Compound & System & Functional & Hg–N(amine) Wiberg bond index & Smallest WBI between Hg and a coordinated water molecule & WBI_max(Hg–OH₂) \\
\hline
aqueous [Hg(NH2OH)(H2O)5]²⁺ & distorted octahedral, singlet, ligand bound by 1 amine N, protonated at O on N; ligand, in any protonation state: hydroxylamine & ωB97M-V/SMD//B3LYP-D4 with no outer waters & 0.32 & 0.04 & 0.17 \\